Compound  Symmetry  System  Theory  Longitudinal modulus, as AMSET was given it [GPa]
potassium tin antimonide (KSnSb)  R-3m, #166  temperature: 300, bands: hse06, carriers: electrons, doping: 19  strained cells' stresses (r²SCAN+rVV10)  48